* Mo2NbSnS8 (Amm2): r2SCAN electronic density of states near the Fermi level (within about 0.4 eV) 0.374 states/eV per atom